* monoclinic HfO2 [P21/c], Y on Hf's site next to interstitial H, charge -1, spin 1/2, about C1 symmetry, nucleus: Y with 7 O at 2.15 to 2.35 Å and 1 H at 2.73 Å, part of the defect, 4.23 Å from the atom with the most spin: DFT-HSE06 (remark: this charge is never the stable one) net spin on the atom (in its Voronoi cell) 0.000 electrons
* 4H-carborundum [P63mc], point defect Pd_Si, 4H polytype, charge 0, spin 1, on the hexagonal site of Si, about Cs symmetry, nucleus: C with 4 Si at 1.88 to 1.89 Å, 4.75 Å from the atom with the most spin, mean of 6 alike: r2SCAN on HSE06 geometries (remark: the ground state is unsure) net spin on the atom (in its Voronoi cell) 0.019 electrons
* diamond cubic Si [Fd-3m], S on Si's site next to Se on Si's site, charge +1, spin 1/2, about C3v symmetry, nucleus: Si with 4 Si at 2.35 to 2.37 Å, 5.9 Å from the atom with the most spin, mean of 6 alike: DFT-HSE06 (remark: probably depends on the cell's size; sensitive to the k-mesh) net spin on the atom (in its Voronoi cell) 0.007 electrons, net s spin on the atom (in its PAW sphere) 0.001 electrons, net p spin on the atom (in its PAW sphere) 0.001 electrons
* anatase TiO2 [I41/amd], Ni on Ti's site, charge -1, spin 1/2, about D2d symmetry, nucleus: Ni with 6 O at 1.85 to 1.99 Å, part of the defect and with the most spin: DFT-HSE06 net spin on the atom (in its Voronoi cell) 0.928 electrons, net s spin on the atom (in its PAW sphere) 0.002 electrons, net p spin on the atom (in its PAW sphere) 0.002 electrons, net d spin on the atom (in its PAW sphere) 0.916 electrons
* diamond-cubic germanium, point defect Pt_Ge, at the measured lattice, charge -1, spin 1/2, about Cs symmetry, nucleus: Ge with 4 Ge at 2.44 to 2.45 Å, 4.02 Å from the atom with the most spin, mean of 2 alike: r2SCAN on HSE06 geometries (remark: sensitive to the k-mesh) net spin on the atom (in its Voronoi cell) 0.043 electrons
* hafnium zirconate [Pc], Si_Hf-W_Hf complex, polar orthorhombic phase, Hf and Zr in alternate (001) planes, charge 0, spin 1, about C1 symmetry, nucleus: Zr with 7 O at 2.06 to 2.26 Å, 3.35 Å from the atom with the most spin: PBEsol on HSE06 geometries net spin on the atom (in its Voronoi cell) 0.016 electrons
* zinc-blende gallium(III) phosphide [F-43m], Si_Ga-H_i complex, charge +1, spin 1/2, about C3v symmetry, nucleus: Si with 1 H at 1.63 Å and 3 P at 2.24 Å, part of the defect, 3.25 Å from the atom with the most spin: DFT-HSE06 (remark: this charge is never the stable one) net spin on the atom (in its Voronoi cell) 0.216 electrons, net s spin on the atom (in its PAW sphere) 0.034 electrons, net p spin on the atom (in its PAW sphere) 0.128 electrons, net d spin on the atom (in its PAW sphere) 0.001 electrons
* zinc-blende InP [F-43m], Si on In's site next to a vacancy of In, charge -1, spin 1/2, about C1 symmetry, nucleus: P with 3 In at 2.51 to 2.53 Å, 3.95 Å from the atom with the most spin: DD-PBE0 on HSE06 geometries net spin on the atom (in its Voronoi cell) 0.036 electrons
* alpha-quartz silicon dioxide, S_O-Zr_Si complex, charge +3, spin 1/2, about C1 symmetry, nucleus: Si with 3 O at 1.59 Å and 1 S at 2.34 Å, 2.34 Å from the atom with the most spin: DD-PBE0 on HSE06 geometries net spin on the atom (in its Voronoi cell) -0.002 electrons
* m-zirconium oxide, Al_Zr-F_O complex, charge +1, spin 1/2, on the O site with 3 Zr at a mean 2.09 Å, about C1 symmetry, nucleus: F with 2 Zr at 2.22 to 2.23 Å and 1 Al at 2.38 Å, part of the defect, 2.64 Å from the atom with the most spin: PBEsol on HSE06 geometries (remark: a lower, rearranged state exists) net spin on the atom (in its Voronoi cell) 0.003 electrons
* cubic yttrium(III) oxide [Ia-3], point defect Cu_Y, charge -1, spin 1/2, on the Y site with 6 O at a mean 2.28 Å, about C1 symmetry, nucleus: Cu with 4 O at 1.96 to 2.13 Å, part of the defect and with the most spin: DD-PBE0 on HSE06 geometries net spin on the atom (in its Voronoi cell) 0.751 electrons
* zinc-blende SiGe, point defect Ta_Si, an ordered alloy, charge 0, spin 1/2, about D2d symmetry, nucleus: Si with 4 Ge at 2.39 to 2.40 Å, 7.87 Å from the atom with the most spin, mean of 8 alike: r2SCAN on HSE06 geometries net spin on the atom (in its Voronoi cell) 0.001 electrons
* alpha-Al2O3 [R-3c], Ge on Al's site next to Ge on Al's site, charge +1, spin 1/2, about C3 symmetry, nucleus: Al with 6 O at 1.83 to 2.00 Å, 3.4 Å from the atom with the most spin, mean of 3 alike: DFT-HSE06 (remark: this charge is never the stable one) net spin on the atom (in its Voronoi cell) 0.002 electrons, net p spin on the atom (in its PAW sphere) 0.001 electrons, net d spin on the atom (in its PAW sphere) 0.001 electrons
* hafnium orthosilicate [I41/amd], B_Si-N_O complex, charge +3, spin 1/2, about C1 symmetry, nucleus: Si with 4 O at 1.62 to 1.64 Å, 3.06 Å from the atom with the most spin: r2SCAN on HSE06 geometries net spin on the atom (in its Voronoi cell) 0.001 electrons
* wurtzite aluminium nitride [P63mc], point defect Au_Al, charge +1, spin 3/2, about C3v symmetry, nucleus: Au with 4 N at 2.11 to 2.12 Å, part of the defect and with the most spin: DD-PBE0 on HSE06 geometries net spin on the atom (in its Voronoi cell) 0.803 electrons
* rutile stannic oxide, Sb_Sn-V_Sn complex, charge -2, spin 1/2, about C1 symmetry, nucleus: Sn with 6 O at 1.93 to 2.12 Å, 2.09 Å from the atom with the most spin: DD-PBE0 on HSE06 geometries (remark: not fully relaxed) net spin on the atom (in its Voronoi cell) -0.005 electrons
* β-trisilicon tetranitride, Si_N-Ti_Si complex, charge 0, spin 1/2, on the N site with 3 Si at a mean 1.73 Å, about Cs symmetry, nucleus: Si with 4 N at 1.72 to 1.73 Å, 3.53 Å from the atom with the most spin, mean of 2 alike: DFT-HSE06 net spin on the atom (in its Voronoi cell) 0.004 electrons, net s spin on the atom (in its PAW sphere) 0.001 electrons, net p spin on the atom (in its PAW sphere) 0.001 electrons
* alpha-quartz germanium oxide [P3121], Y_Ge-Y_Ge complex, charge -1, spin 1/2, about C1 symmetry, nucleus: Y with 6 O at 2.10 to 2.91 Å, part of the defect, 6.58 Å from the atom with the most spin: DFT-HSE06 (remark: this charge is never the stable one) net spin on the atom (in its Voronoi cell) 0.000 electrons
* A-type lanthanum(III) oxide, vanadium substituting for La, charge +1, spin 1/2, about Cs symmetry, nucleus: La with 7 O at 2.36 to 2.64 Å, 4.0 Å from the atom with the most spin, mean of 2 alike: r2SCAN on HSE06 geometries net spin on the atom (in its Voronoi cell) 0.000 electrons
* wurtzite GaN [P63mc], B on Ga's site next to Sc on Ga's site, charge +1, spin 1/2, about Cs symmetry, nucleus: Sc with 4 N at 2.05 to 2.16 Å, part of the defect, 3.17 Å from the atom with the most spin: DFT-HSE06 net spin on the atom (in its Voronoi cell) -0.001 electrons, net d spin on the atom (in its PAW sphere) -0.001 electrons
* wurtzite zinc(II) oxide [P63mc], point defect Ir_Zn, charge +1, spin 1, about Cs symmetry, nucleus: Ir with 5 O at 2.01 to 2.14 Å, part of the defect and with the most spin: r2SCAN on HSE06 geometries net spin on the atom (in its Voronoi cell) 1.355 electrons
* bixbyite indium sesquioxide [Ia-3], Hf_In-F_i complex, charge +1, spin 1/2, on the In site with 6 O at a mean 2.19 Å, about C1 symmetry, nucleus: F with 1 Hf at 2.07 Å, 1 In at 2.17 Å and 1 O at 2.23 Å, part of the defect, 2.23 Å from the atom with the most spin: DFT-HSE06 (remark: a lower, rearranged state exists) net spin on the atom (in its Voronoi cell) 0.069 electrons, net s spin on the atom (in its PAW sphere) 0.002 electrons, net p spin on the atom (in its PAW sphere) 0.067 electrons
* zinc-blende GaAs [F-43m], As on Ga's site next to Ga on As's site, charge -1, spin 1/2, about C3v symmetry, nucleus: As with 4 Ga at 2.45 to 2.46 Å, 3.93 Å from the atom with the most spin, mean of 6 alike: DD-PBE0 on HSE06 geometries (remark: this charge is never the stable one) net spin on the atom (in its Voronoi cell) 0.015 electrons